First-principles data

Task: estimate the DFT-PBEsol result for AlGaInSb3 [P3m1, trigonal].
Answer: theoretical gap between filled and empty levels 0.000 eV

Task: estimate the PBE0@PBE result for a neutral vacancy on the H sublattice (V_H) in NaBH4 [P42/nmc, tetragonal] (calculated in a cell of 24 atoms).
Answer: theoretical gap between filled and empty levels 3.264 eV, net spin moment of the cell 1 μB and largest spin moment on one atom 0.134 μB

Task: estimate the HSE06@PBE result for a N atom occupying an O lattice site (N_O) (site 2 of 3) in ordered Ge0.25Si0.75O2 [C2/m, monoclinic] (4.17% N-doped).
Answer: theoretical gap between filled and empty levels 3.141 eV, net spin moment of the cell 1 μB and largest spin moment on one atom 0.293 μB

Task: estimate the AM05 result for Si4CGe3 [Pm, monoclinic].
Answer: theoretical gap between filled and empty levels 0.000 eV

Task: estimate the DFT-PBE result for an Al atom occupying a Sn lattice site (Al_Sn) in PtSn2Se6 [P-3m1, trigonal] (1 out of 8).
Answer: theoretical gap between filled and empty levels 0.000 eV

Q: What does DFT-PBE give for Cd substituting for Al in In2AlSb3 [P3m1] (1 in 4)?
A: The theoretical gap between filled and empty levels is 0.000 eV.

Q: What does hybrid DFT (HSE06) give for a neutral Zn antisite on the Sn site (Zn_Sn) in SnZnS3 [R3c, rhombohedral] (calculated in a cell of 30 atoms)?
A: The theoretical gap between filled and empty levels is 0.000 eV.

Q: What does SCAN give for PtSnS2Te2 [Cm, monoclinic]?
A: The theoretical gap between filled and empty levels is 0.000 eV.

Q: What does RPBE give for MoW2Si6 [C222, orthorhombic]?
A: The theoretical gap between filled and empty levels is 0.000 eV.

Q: What does DFT-PBEsol give for a neutral vacancy on the Tl sublattice (V_Tl) in BiTlSe2 [R-3m, rhombohedral] (calculated in a cell of 28 atoms)?
A: The theoretical gap between filled and empty levels is 0.000 eV.

Q: What does DFT (LDA) give for a neutral Sn interstitial (Sn_i) in ordered Zr0.5Ti0.5SnS4 [C2/m, monoclinic] (calculated in a cell of 24 atoms)?
A: The theoretical gap between filled and empty levels is 0.000 eV.

Q: What does vdW-DF-cx give for Bi substituting for Ge in Si2SnGe [P-4m2] (1 in 8)?
A: The theoretical gap between filled and empty levels is 0.000 eV.

Q: What does rVV10 give for a Sb atom occupying a W lattice site (Sb_W) (next to 4 Se, 2 Te and 2 W) in ordered W0.75Mo0.25SeTe [Pm, monoclinic] (1 out of 6)?
A: The theoretical gap between filled and empty levels is 0.000 eV.

Q: What does LAK give for a Ge atom occupying an As lattice site (Ge_As) (next to 3 Bi) in Bi3As5 [R3m, rhombohedral] (20% Ge-doped) (remark: doubtful: it relaxed to a cell whose proportions differ from the given one's by over 8%)?
A: The theoretical gap between filled and empty levels is 0.000 eV.

Q: What does revPBE+D3(BJ) give for CdZn2O3 [P3m1]?
A: The theoretical gap between filled and empty levels is 0.000 eV.

Q: What does r2SCANh give for Si substituting for Bi in rhombohedral BiFeO3 [R3c] (1 in 6)?
A: The theoretical gap between filled and empty levels is 1.244 eV, the net spin moment of the cell is 1 μB and the largest spin moment on one atom is 4.097 μB.